Relaxed structures from a DFT study of these cases:
- bis(cyclopentadienyl)dimethylhafnium adsorbed on a full inhibitor layer of bis(dimethylamino)dimethylsilane (bound by SiMe2(NMe2)2 → SiC6H17N2* + ½ H2; 1.9 per nm²) on bare Ru(0001)
- the reaction HfCp2Me2 → C12H15Hf* + H* (by C-H scission; HfCp2Me2 = bis(cyclopentadienyl)dimethylhafnium) at a full inhibitor layer of bis(dimethylamino)dimethylsilane (bound by SiMe2(NMe2)2 → SiC6H17N2* + ½ H2; 1.9 per nm²) on bare Ru(0001)
- the reaction [C6H17N2Si]* + HfCp2Me2 → Me* + [C6H17N2Si]Hf(C5H5)2Me* (HfCp2Me2 = bis(cyclopentadienyl)dimethylhafnium) at a full inhibitor layer of bis(dimethylamino)dimethylsilane (bound by SiMe2(NMe2)2 → SiC6H17N2* + ½ H2; 1.9 per nm²) on bare Ru(0001)
- bis(cyclopentadienyl)dimethylhafnium adsorbed on a full inhibitor layer of bis(dimethylamino)dimethylsilane (bound by SiMe2(NMe2)2 → SiC6H17N2* + ½ H2; 1.9 per nm²), less one molecule per cell, on bare Ru(0001)
- the reaction HfCp2Me2 → C12H15Hf* + H* (by C-H scission; HfCp2Me2 = bis(cyclopentadienyl)dimethylhafnium) at a full inhibitor layer of bis(dimethylamino)dimethylsilane (bound by SiMe2(NMe2)2 → SiC6H17N2* + ½ H2; 1.9 per nm²), less one molecule per cell, on bare Ru(0001)
- the reaction HfCp2Me2 → Hf(C5H5)Me2* + C5H5* (HfCp2Me2 = bis(cyclopentadienyl)dimethylhafnium) at a full inhibitor layer of bis(dimethylamino)dimethylsilane (bound by SiMe2(NMe2)2 → SiC6H17N2* + ½ H2; 1.9 per nm²), less one molecule per cell, on bare Ru(0001)
- the reaction [C6H17N2Si]* + HfCp2Me2 → Me* + [C6H17N2Si]Hf(C5H5)2Me* (HfCp2Me2 = bis(cyclopentadienyl)dimethylhafnium) at a full inhibitor layer of bis(dimethylamino)dimethylsilane (bound by SiMe2(NMe2)2 → SiC6H17N2* + ½ H2; 1.9 per nm²), less one molecule per cell, on bare Ru(0001)

They can include metastable forms and reference structures, such as a clean host or a free molecule. Learned potentials proposed many of the starting structures, and made any amorphous part.

A slab (C30H67HfN6Ru100Si3), relaxed in r2SCAN+rVV10 with the first 50 atoms held:
207
Lattice="13.485 0 0 -6.7425 11.6784 0 0 0 30" pbc="T T F"
Ru 0 1.557 6
Ru 2.697 1.557 6
Ru 5.394 1.557 6
Ru 8.091 1.557 6
Ru 10.788 1.557 6
Ru -1.349 3.893 6
Ru 1.348 3.893 6
Ru 4.045 3.893 6
Ru 6.742 3.893 6
Ru 9.439 3.893 6
Ru -2.697 6.229 6
Ru 0 6.229 6
Ru 2.697 6.229 6
Ru 5.394 6.229 6
Ru 8.091 6.229 6
Ru -4.046 8.564 6
Ru -1.349 8.564 6
Ru 1.348 8.564 6
Ru 4.045 8.564 6
Ru 6.742 8.564 6
Ru -5.394 10.9 6
Ru -2.697 10.9 6
Ru 0 10.9 6
Ru 2.697 10.9 6
Ru 5.394 10.9 6
Ru 1.348 0.779 8.126
Ru 4.045 0.779 8.126
Ru 6.742 0.779 8.126
Ru 9.439 0.779 8.126
Ru 12.136 0.779 8.126
Ru 0 3.114 8.126
Ru 2.697 3.114 8.126
Ru 5.394 3.114 8.126
Ru 8.091 3.114 8.126
Ru 10.788 3.114 8.126
Ru -1.349 5.45 8.126
Ru 1.348 5.45 8.126
Ru 4.045 5.45 8.126
Ru 6.742 5.45 8.126
Ru 9.439 5.45 8.126
Ru -2.697 7.786 8.126
Ru 0 7.786 8.126
Ru 2.697 7.786 8.126
Ru 5.394 7.786 8.126
Ru 8.091 7.786 8.126
Ru -4.046 10.121 8.126
Ru -1.349 10.121 8.126
Ru 1.348 10.121 8.126
Ru 4.045 10.121 8.126
Ru 6.742 10.121 8.126
Ru 2.691 1.555 10.249
Ru 5.394 1.559 10.249
Ru 8.086 1.555 10.239
Ru 2.705 6.221 10.25
Ru 8.086 6.224 10.248
Ru -1.35 8.583 10.214
Ru -5.398 10.906 10.236
Ru 2.697 10.901 10.247
Ru 5.393 10.903 10.245
Ru -0.009 1.563 10.27
Ru 10.801 1.559 10.253
Ru -1.341 3.881 10.252
Ru 1.346 3.888 10.262
Ru 4.058 3.891 10.258
Ru 6.731 3.899 10.273
Ru 9.444 3.891 10.25
Ru -2.702 6.227 10.255
Ru 0.004 6.232 10.254
Ru 5.398 6.219 10.252
Ru -4.048 8.563 10.252
Ru 1.347 8.562 10.262
Ru 4.042 8.566 10.256
Ru 6.742 8.567 10.251
Ru -2.683 10.9 10.253
Ru -0.013 10.896 10.255
Ru 4.046 0.741 12.288
Ru 6.747 0.736 12.29
Ru 1.393 0.774 12.283
Ru 9.401 0.762 12.268
Ru 2.681 3.094 12.275
Ru 8.099 3.104 12.266
Ru 10.738 3.113 12.341
Ru -1.357 5.438 12.28
Ru 1.354 5.474 12.276
Ru 9.442 5.468 12.28
Ru -2.715 7.79 12.322
Ru 0.001 7.787 12.325
Ru 2.683 7.796 12.296
Ru 5.383 7.826 12.274
Ru 8.112 7.817 12.279
Ru -4.086 10.145 12.287
Ru 1.385 10.134 12.307
Ru 4.031 10.086 12.29
Ru 6.763 10.09 12.281
Ru 12.135 0.736 12.364
Ru 0.019 3.135 12.408
Ru 5.407 3.085 12.374
Ru 4.017 5.466 12.353
Ru 6.772 5.488 12.379
Ru -1.35 10.117 12.416
C -1.405 8.65 13.986
H -0.524 7.878 14.129
H -2.352 7.958 14.129
C 10.409 2.986 14.465
H -1.436 5.06 14.511
C 3.861 5.584 14.505
H 0.796 0.374 14.623
N 12.168 0.594 14.62
H 3.337 2.846 14.623
N 5.432 3.039 14.638
N 6.784 5.707 14.65
H 5.704 7.561 14.63
H 9.547 2.371 14.747
N -0.186 3.335 14.73
H 7.468 7.703 14.742
H 4.343 10.457 14.724
H 4.227 1.323 14.785
H 7.496 2.563 14.799
H 0.296 5.39 14.791
H 8.872 5.87 14.815
H 3.821 6.63 14.832
H 6.628 10.557 14.815
H 10.082 0.232 14.858
H 6.389 1.195 14.853
H 10.251 3.978 14.895
H 2.939 5.124 14.866
H 1.718 10.098 14.89
H -3.71 10.237 14.954
C 4.197 2.375 15.094
H 8.248 4.237 15.062
C -0.537 4.731 15.06
C 6.602 7.112 15.071
C 4.296 11.471 15.15
C 6.656 11.619 15.1
H 1.432 2.07 15.25
C 6.535 2.23 15.185
Si 11.918 2.281 15.175
Si 5.344 4.762 15.161
H 1.773 3.798 15.268
C 8.055 5.282 15.26
C 1.029 3.043 15.509
H 1.64 7.715 15.55
H 0.608 11.236 15.669
Si -1.276 9.139 15.811
C 1.205 10.342 15.842
H 2.882 0.021 15.928
C -3.494 10.665 15.941
H -0.741 4.846 16.136
H 0.004 0.001 16.193
H 4.092 2.414 16.189
H 6.534 7.175 16.166
N -2.069 10.63 16.221
H 4.354 11.384 16.242
H 6.544 2.247 16.285
H 8.052 5.457 16.346
N 0.374 9.251 16.304
H -1.749 6.754 16.485
C 1.152 8.039 16.486
H 0.833 3.09 16.589
H -3.168 7.775 16.604
H 1.983 10.572 16.585
H -4.086 10.117 16.698
H 0.526 7.222 16.847
C -2.087 7.749 16.779
C 5.418 4.719 17.047
C 11.866 2.215 17.061
H 4.476 8.267 17.057
H 1.943 8.208 17.23
H 7.052 9.046 17.174
H 10.914 1.778 17.375
H 5.436 5.742 17.432
H 4.636 0.582 17.541
H -0.825 1.63 17.53
H -1.584 3.223 17.482
H 4.521 4.248 17.459
H 6.287 4.202 17.46
C -1.78 11.214 17.521
C 4.883 9.04 17.693
C 6.233 9.461 17.74
H -0.709 11.184 17.725
H -1.926 7.86 17.855
H -2.298 10.695 18.345
H 7.525 6.757 18.513
C 4.146 9.855 18.591
C 6.333 10.511 18.675
H 3.084 9.793 18.776
H 3.45 6.517 18.864
H -6.243 11.017 18.963
H 8.378 8.138 19.189
C 5.043 10.758 19.2
C 7.595 7.399 19.399
H 5.618 5.265 19.828
C 3.911 6.691 19.825
Hf 5.687 8.432 19.971
H 4.795 11.493 19.951
H 7.948 6.764 20.219
C 5.044 6.021 20.339
H 2.625 8.282 20.72
C 3.478 7.626 20.802
H 7.349 10.242 21.352
C 5.316 6.545 21.621
C 6.527 9.602 21.688
C 4.346 7.528 21.912
H 5.802 10.258 22.183
H 6.145 6.269 22.254
H 6.921 8.931 22.458
H 4.295 8.121 22.811

A slab (C30H67HfN6Ru100Si3), relaxed in r2SCAN+rVV10 with the first 50 atoms held:
207
Lattice="13.485 0 0 -6.7425 11.6784 0 0 0 30" pbc="T T F"
Ru 0 1.557 6
Ru 2.697 1.557 6
Ru 5.394 1.557 6
Ru 8.091 1.557 6
Ru 10.788 1.557 6
Ru -1.349 3.893 6
Ru 1.348 3.893 6
Ru 4.045 3.893 6
Ru 6.742 3.893 6
Ru 9.439 3.893 6
Ru -2.697 6.229 6
Ru 0 6.229 6
Ru 2.697 6.229 6
Ru 5.394 6.229 6
Ru 8.091 6.229 6
Ru -4.046 8.564 6
Ru -1.349 8.564 6
Ru 1.348 8.564 6
Ru 4.045 8.564 6
Ru 6.742 8.564 6
Ru -5.394 10.9 6
Ru -2.697 10.9 6
Ru 0 10.9 6
Ru 2.697 10.9 6
Ru 5.394 10.9 6
Ru 1.348 0.779 8.126
Ru 4.045 0.779 8.126
Ru 6.742 0.779 8.126
Ru 9.439 0.779 8.126
Ru 12.136 0.779 8.126
Ru 0 3.114 8.126
Ru 2.697 3.114 8.126
Ru 5.394 3.114 8.126
Ru 8.091 3.114 8.126
Ru 10.788 3.114 8.126
Ru -1.349 5.45 8.126
Ru 1.348 5.45 8.126
Ru 4.045 5.45 8.126
Ru 6.742 5.45 8.126
Ru 9.439 5.45 8.126
Ru -2.697 7.786 8.126
Ru 0 7.786 8.126
Ru 2.697 7.786 8.126
Ru 5.394 7.786 8.126
Ru 8.091 7.786 8.126
Ru -4.046 10.121 8.126
Ru -1.349 10.121 8.126
Ru 1.348 10.121 8.126
Ru 4.045 10.121 8.126
Ru 6.742 10.121 8.126
Ru 2.694 1.556 10.249
Ru 5.394 1.562 10.25
Ru 8.088 1.554 10.237
Ru -1.35 8.583 10.213
Ru 6.745 8.568 10.25
Ru -5.398 10.906 10.238
Ru 2.698 10.901 10.241
Ru 5.393 10.903 10.244
Ru -0.009 1.56 10.269
Ru 10.801 1.559 10.254
Ru -1.345 3.88 10.254
Ru 1.346 3.888 10.257
Ru 4.055 3.892 10.265
Ru 6.727 3.904 10.274
Ru 9.444 3.891 10.259
Ru -2.702 6.226 10.254
Ru 0.001 6.23 10.253
Ru 2.706 6.221 10.25
Ru 5.398 6.218 10.255
Ru 8.087 6.224 10.251
Ru -4.046 8.563 10.252
Ru 1.347 8.56 10.257
Ru 4.042 8.565 10.257
Ru -2.681 10.902 10.253
Ru -0.014 10.895 10.25
Ru 6.743 0.725 12.28
Ru 1.393 0.769 12.281
Ru 4.043 0.756 12.296
Ru 9.401 0.76 12.265
Ru 2.69 3.084 12.277
Ru 8.098 3.109 12.266
Ru -1.356 5.441 12.277
Ru 1.35 5.475 12.274
Ru 9.444 5.47 12.285
Ru -2.708 7.787 12.325
Ru 0 7.787 12.319
Ru 2.683 7.798 12.294
Ru 5.383 7.824 12.277
Ru 8.12 7.82 12.276
Ru -4.085 10.148 12.289
Ru 1.382 10.134 12.295
Ru 4.021 10.087 12.284
Ru 6.764 10.101 12.282
Ru 12.133 0.732 12.373
Ru 0.021 3.125 12.392
Ru 5.395 3.092 12.377
Ru 10.746 3.118 12.359
Ru 4.013 5.458 12.36
Ru 6.774 5.501 12.387
Ru -1.343 10.115 12.417
C -1.384 8.655 13.998
H -0.511 7.872 14.126
H -2.333 7.972 14.148
H 7.72 3.139 14.43
C 10.51 3.08 14.509
C 3.829 5.497 14.518
H 5.453 7.546 14.466
N 12.084 0.567 14.642
H 7.024 1.52 14.647
N 5.62 3.082 14.637
H -1.167 5.07 14.632
N -0.061 3.24 14.683
N 6.737 5.83 14.676
H 7.193 7.894 14.676
H 4.077 10.548 14.696
H 0.671 0.096 14.778
H 9.958 0.415 14.765
H 9.622 2.532 14.838
H 0.591 5.247 14.799
H -3.682 10.104 14.772
H 6.324 10.399 14.824
H 4.763 1.169 14.883
H 1.99 3.441 14.927
H 10.421 4.098 14.902
H 2.959 4.94 14.87
H 8.777 6.279 14.909
H 3.684 6.524 14.876
C 6.951 2.564 14.965
C 6.374 7.233 14.986
H 1.95 8.899 14.999
H 1.129 11.215 14.999
H 1.434 1.786 15.069
H 3.639 2.515 15.114
C -0.271 4.642 15.104
C 4.111 11.569 15.107
Si 11.991 2.282 15.185
Si 5.366 4.784 15.182
C 6.456 11.434 15.169
C 4.654 2.178 15.301
C 1.192 2.813 15.323
H 8.379 4.606 15.295
C 8.027 5.626 15.374
Si -1.213 9.142 15.816
C -3.636 10.472 15.804
H -3.98 11.516 15.786
H 7.172 2.621 16.043
C 1.517 8.768 16.007
C 0.767 11.04 16.027
H 6.205 7.377 16.064
H 1.222 7.72 16.1
H 6.651 0.011 16.196
H -0.382 4.713 16.196
N 0.388 9.656 16.229
H 4.098 11.493 16.204
N -2.288 10.394 16.32
H 6.469 11.431 16.269
H 4.841 2.133 16.383
H 1.152 2.941 16.415
H 7.936 5.892 16.436
H -4.356 9.892 16.408
H -2.505 7.131 16.485
H -0.789 6.815 16.702
H 2.308 8.965 16.744
H 1.564 11.326 16.727
C -1.56 7.581 16.805
C 12.023 2.222 17.07
C 5.444 4.712 17.063
H 11.094 1.778 17.438
H -0.631 1.658 17.499
H -1.421 3.232 17.486
H 6.296 4.154 17.46
H 4.533 4.259 17.462
H 5.497 5.725 17.47
H 4.571 8.708 17.466
H 3.086 6.494 17.56
C -2.218 10.845 17.698
H 4.199 0.212 17.774
H -1.651 7.816 17.87
H -1.196 10.784 18.076
H 3.44 11.073 18.278
H 0.758 7.507 18.431
H -2.866 10.254 18.365
C 4.917 8.624 18.503
C 2.729 6.481 18.579
H 5.552 7.732 18.556
H 0.996 9.997 18.559
H 5.553 9.494 18.699
C 1.506 7.021 19.038
C 2.966 10.811 19.211
C 1.683 10.236 19.361
H 4.401 5.507 19.68
C 3.419 5.954 19.696
Hf 3.281 8.459 20.043
C 1.439 6.818 20.441
C 3.546 10.94 20.492
C 1.469 10.022 20.747
H 4.538 11.308 20.705
C 2.62 6.156 20.842
H 0.622 7.103 21.084
H 0.577 9.61 21.193
C 2.618 10.459 21.442
H 5.258 7.295 21.678
C 4.639 8.189 21.806
H 2.881 5.876 21.851
H 5.309 9.05 21.905
H 2.774 10.409 22.508
H 4.124 8.08 22.767

A slab (C30H67HfN6Ru100Si3), relaxed in r2SCAN+rVV10 with the first 50 atoms held:
207
Lattice="13.485 0 0 -6.7425 11.6784 0 0 0 30" pbc="T T F"
Ru 0 1.557 6
Ru 2.697 1.557 6
Ru 5.394 1.557 6
Ru 8.091 1.557 6
Ru 10.788 1.557 6
Ru -1.349 3.893 6
Ru 1.348 3.893 6
Ru 4.045 3.893 6
Ru 6.742 3.893 6
Ru 9.439 3.893 6
Ru -2.697 6.229 6
Ru 0 6.229 6
Ru 2.697 6.229 6
Ru 5.394 6.229 6
Ru 8.091 6.229 6
Ru -4.046 8.564 6
Ru -1.349 8.564 6
Ru 1.348 8.564 6
Ru 4.045 8.564 6
Ru 6.742 8.564 6
Ru -5.394 10.9 6
Ru -2.697 10.9 6
Ru 0 10.9 6
Ru 2.697 10.9 6
Ru 5.394 10.9 6
Ru 1.348 0.779 8.126
Ru 4.045 0.779 8.126
Ru 6.742 0.779 8.126
Ru 9.439 0.779 8.126
Ru 12.136 0.779 8.126
Ru 0 3.114 8.126
Ru 2.697 3.114 8.126
Ru 5.394 3.114 8.126
Ru 8.091 3.114 8.126
Ru 10.788 3.114 8.126
Ru -1.349 5.45 8.126
Ru 1.348 5.45 8.126
Ru 4.045 5.45 8.126
Ru 6.742 5.45 8.126
Ru 9.439 5.45 8.126
Ru -2.697 7.786 8.126
Ru 0 7.786 8.126
Ru 2.697 7.786 8.126
Ru 5.394 7.786 8.126
Ru 8.091 7.786 8.126
Ru -4.046 10.121 8.126
Ru -1.349 10.121 8.126
Ru 1.348 10.121 8.126
Ru 4.045 10.121 8.126
Ru 6.742 10.121 8.126
Ru 10.799 1.552 10.243
Ru -1.348 3.885 10.224
Ru 4.06 3.892 10.248
Ru 9.446 3.892 10.25
Ru 0 6.21 10.248
Ru 8.097 6.227 10.25
Ru -1.355 8.581 10.239
Ru 1.357 8.577 10.239
Ru 4.045 8.562 10.234
Ru 2.7 10.898 10.242
Ru -0.003 1.547 10.254
Ru 2.697 1.554 10.252
Ru 5.394 1.561 10.251
Ru 8.093 1.557 10.264
Ru 1.349 3.897 10.258
Ru 6.74 3.896 10.263
Ru -2.685 6.216 10.263
Ru 2.702 6.221 10.251
Ru 5.405 6.21 10.26
Ru -4.044 8.565 10.259
Ru 6.746 8.574 10.256
Ru -5.4 10.9 10.258
Ru -2.69 10.896 10.257
Ru -0.02 10.887 10.267
Ru 5.386 10.907 10.255
Ru 1.387 0.791 12.281
Ru 4.025 0.757 12.275
Ru 6.772 0.776 12.288
Ru 9.407 0.804 12.28
Ru 0.004 3.129 12.309
Ru 2.691 3.105 12.281
Ru 8.124 3.088 12.28
Ru 10.761 3.14 12.288
Ru 9.453 5.44 12.283
Ru 1.37 5.461 12.285
Ru 4.035 5.494 12.331
Ru -2.697 7.769 12.309
Ru 0.012 7.765 12.274
Ru 2.656 7.789 12.269
Ru 5.394 7.782 12.251
Ru 8.121 7.8 12.279
Ru -4.051 10.129 12.298
Ru 1.346 10.129 12.289
Ru 12.135 0.769 12.415
Ru 5.395 3.108 12.372
Ru -1.339 5.492 12.369
Ru 6.798 5.466 12.364
Ru 4.021 10.084 12.421
Ru 6.753 10.108 12.359
Ru -1.365 10.155 12.42
H -0.546 2.826 14.142
C -1.209 6.843 14.054
H -0.359 7.605 14.147
H -2.126 7.459 14.283
H 3.057 3.517 14.355
C 12.77 0.079 14.502
C 11.355 0.438 14.489
C 3.999 5.865 14.462
C 4.776 9.75 14.473
C 3.823 10.862 14.464
H 3.558 1.803 14.644
N 5.147 3.18 14.623
N 6.936 5.532 14.623
C -1.077 10.296 14.592
C 6.151 10.292 14.551
H 0.814 3.925 14.726
H 4.126 6.927 14.691
H 7.968 7.368 14.68
H -0.417 11.163 14.742
H 0.068 0.733 14.846
H 10.945 1.372 14.836
H 10.686 3.442 14.788
H 8.182 3.81 14.765
H 9.023 5.358 14.761
H 6.206 7.519 14.798
H 4.506 8.763 14.814
H -0.423 9.436 14.799
H 2.801 10.802 14.818
H -4.584 11.564 14.836
C 3.736 2.843 14.911
H 3.019 5.592 14.868
H -4.267 9.284 14.924
H 5.629 1.196 15.05
H 7.023 2.277 15.049
C -0.062 3.353 15.033
H 1.343 7.934 15.019
H 6.983 9.779 15.022
C 8.128 4.835 15.132
C 7.06 6.919 15.109
Si 5.356 4.873 15.16
C 5.978 2.184 15.336
H 0.274 2.524 15.663
N -1.024 4.185 15.673
Si -0.832 5.901 15.65
H -3.358 7.989 15.664
C 11.143 3.616 15.791
C -3.679 9.015 15.811
C 2.227 0.176 15.894
H 1.879 1.214 15.974
H 3.49 2.967 15.975
N 0.859 6.13 16.025
C 1.412 7.476 16.012
Si -2.29 10.256 16.008
H 8.154 4.845 16.232
H 7.153 6.939 16.204
H 11.159 2.668 16.332
H 10.485 4.29 16.337
H 2.477 7.424 16.258
N 3.583 0.064 16.369
H 9.322 0.913 16.35
H 5.874 2.28 16.424
H -5.226 11.239 16.47
H 4.71 7.797 16.658
H 0.93 8.139 16.744
H -4.343 9.042 16.681
H 0.463 10.552 16.723
Hf 4.943 10.974 16.717
C 5.433 4.81 17.045
H -2.955 6.393 16.953
H 2.446 5.314 17.131
C -1.876 6.486 17.084
C 9.77 0.376 17.195
H -0.694 1.904 17.153
C 1.355 5.408 17.193
H 0.921 4.409 17.251
H -1.656 7.538 17.274
H 4.571 4.272 17.447
H 6.326 4.315 17.434
C 4.873 8.556 17.406
H 7.095 8.788 17.432
N -1.379 9.87 17.45
H 5.401 5.814 17.476
H 3.447 1.755 17.611
H 2.248 11.436 17.639
C 3.73 0.696 17.664
C 12.864 0.951 17.677
C -0.054 10.398 17.67
C 6.128 9.074 17.818
H 0.438 0.768 17.871
H 4.761 0.646 18.012
H 10.031 1.126 17.953
H -1.596 5.902 17.966
H 1.125 5.932 18.135
H 2.806 9.037 18.06
C 3.868 9.195 18.161
H -0.058 11.36 18.212
H 0.544 9.703 18.278
H 3.088 0.241 18.437
H -3.047 9.195 18.538
H 12.394 1.108 18.656
C -2.027 9.543 18.704
C 5.89 10.014 18.846
C 4.497 10.101 19.045
H -1.484 8.739 19.221
H -2.068 10.4 19.392
H 6.642 10.586 19.363
H 3.993 10.766 19.73

A slab (C18H51N6Ru100Si3), relaxed in r2SCAN+rVV10 with the first 50 atoms held:
178
Lattice="13.485 0 0 -6.7425 11.6784 0 0 0 25" pbc="T T F"
Ru 0 1.557 6
Ru 2.697 1.557 6
Ru 5.394 1.557 6
Ru 8.091 1.557 6
Ru 10.788 1.557 6
Ru -1.349 3.893 6
Ru 1.348 3.893 6
Ru 4.045 3.893 6
Ru 6.742 3.893 6
Ru 9.439 3.893 6
Ru -2.697 6.229 6
Ru 0 6.229 6
Ru 2.697 6.229 6
Ru 5.394 6.229 6
Ru 8.091 6.229 6
Ru -4.046 8.564 6
Ru -1.349 8.564 6
Ru 1.348 8.564 6
Ru 4.045 8.564 6
Ru 6.742 8.564 6
Ru -5.394 10.9 6
Ru -2.697 10.9 6
Ru 0 10.9 6
Ru 2.697 10.9 6
Ru 5.394 10.9 6
Ru 1.348 0.779 8.126
Ru 4.045 0.779 8.126
Ru 6.742 0.779 8.126
Ru 9.439 0.779 8.126
Ru 12.136 0.779 8.126
Ru 0 3.114 8.126
Ru 2.697 3.114 8.126
Ru 5.394 3.114 8.126
Ru 8.091 3.114 8.126
Ru 10.788 3.114 8.126
Ru -1.349 5.45 8.126
Ru 1.348 5.45 8.126
Ru 4.045 5.45 8.126
Ru 6.742 5.45 8.126
Ru 9.439 5.45 8.126
Ru -2.697 7.786 8.126
Ru 0 7.786 8.126
Ru 2.697 7.786 8.126
Ru 5.394 7.786 8.126
Ru 8.091 7.786 8.126
Ru -4.046 10.121 8.126
Ru -1.349 10.121 8.126
Ru 1.348 10.121 8.126
Ru 4.045 10.121 8.126
Ru 6.742 10.121 8.126
Ru 5.395 1.559 10.249
Ru 8.084 1.555 10.237
Ru 10.801 1.557 10.249
Ru -2.703 6.226 10.248
Ru 2.697 6.228 10.245
Ru 5.402 6.226 10.242
Ru -1.354 8.572 10.243
Ru 1.347 8.564 10.242
Ru 6.741 8.563 10.249
Ru -2.694 10.903 10.231
Ru -0.003 10.895 10.245
Ru 2.696 10.892 10.244
Ru -0.01 1.556 10.283
Ru 2.689 1.551 10.256
Ru -1.339 3.877 10.251
Ru 1.34 3.889 10.253
Ru 4.061 3.893 10.25
Ru 6.732 3.906 10.274
Ru 9.448 3.891 10.255
Ru -0.005 6.228 10.251
Ru 8.084 6.224 10.276
Ru -4.036 8.579 10.253
Ru 4.042 8.571 10.253
Ru -5.38 10.906 10.261
Ru 5.393 10.907 10.274
Ru 4.023 0.747 12.287
Ru 6.743 0.723 12.273
Ru 1.375 0.78 12.304
Ru 9.396 0.76 12.269
Ru 2.708 3.082 12.269
Ru 8.098 3.12 12.268
Ru 10.756 3.151 12.328
Ru 3.998 5.436 12.298
Ru 9.433 5.448 12.289
Ru -1.345 5.483 12.274
Ru 1.327 5.495 12.273
Ru -2.645 7.768 12.294
Ru 0.005 7.792 12.296
Ru 2.662 7.81 12.288
Ru 5.355 7.806 12.294
Ru 8.141 7.805 12.293
Ru -1.343 10.12 12.299
Ru 1.328 10.108 12.301
Ru 4.014 10.083 12.285
Ru 6.746 10.122 12.299
Ru 12.093 0.761 12.399
Ru 0.027 3.117 12.407
Ru 5.409 3.071 12.362
Ru 6.732 5.484 12.393
Ru -4.063 10.108 12.402
H 8.345 8.156 14.193
C -5.021 9.295 14.165
H 4.882 7.263 14.303
H 7.432 9.694 14.337
H 9.577 0.962 14.421
C 10.51 3.456 14.44
C 3.561 5.089 14.366
H 7.723 3.267 14.464
H 2.882 4.233 14.484
N 5.642 3.006 14.618
H -3.055 7.202 14.606
N 11.699 0.761 14.672
N -0.036 3.158 14.74
H 10.579 4.506 14.741
N 6.404 5.81 14.708
H 3.433 10.97 14.655
H 5.052 1.021 14.769
H 1.326 1.535 14.825
H 7.192 1.593 14.762
H 9.567 3.077 14.839
H -0.842 5.128 14.834
H 6.485 7.928 14.791
H 3.729 2.17 14.946
H 0.911 5.046 14.896
H 3.072 5.942 14.851
C 10.312 0.335 14.959
C 7.007 2.643 15.014
C 5.769 7.128 14.955
Si 5.137 4.631 15.146
H 5.586 10.483 15.06
H 0.124 0.009 15.209
C 4.769 1.981 15.205
Si 11.849 2.48 15.175
C -0.004 4.557 15.237
H -2.185 10.646 15.208
H 8.239 4.891 15.271
C 1.07 2.432 15.395
H 1.951 3.07 15.42
H 8.235 6.639 15.355
C 5.818 11.495 15.406
C 7.632 5.752 15.531
H 3.306 0.149 15.557
C -2.686 7.265 15.641
H -1.655 7.651 15.597
Si -4.246 9.556 15.883
C -2.986 10.9 15.908
H 10.076 0.413 16.031
H -2.645 6.235 16.022
H 5.394 7.222 15.984
H 7.178 2.788 16.092
H 4.885 1.924 16.296
H -0.031 4.592 16.336
H 0.829 2.165 16.432
N -3.569 8.063 16.462
H 5.629 11.547 16.485
H 7.397 5.721 16.603
H -2.56 11.057 16.903
C 5.031 4.573 17.029
C 11.738 2.493 17.063
H 7.212 8.089 17.081
N -5.43 10.003 17.075
H 4.126 4.032 17.319
H 10.785 2.056 17.373
H -1.754 3.527 17.418
H 4.943 5.578 17.448
H 2.045 0.257 17.462
H 5.877 4.087 17.52
H 6.076 9.383 17.514
H -0.958 1.964 17.6
C 7.117 9.039 17.604
C -3.156 8.02 17.854
C -5.339 11.179 17.91
H -2.118 8.363 17.993
H -6.329 11.628 18.064
H -3.214 6.992 18.235
H -3.804 8.646 18.468
H 7.303 8.844 18.672
H -4.938 10.944 18.911
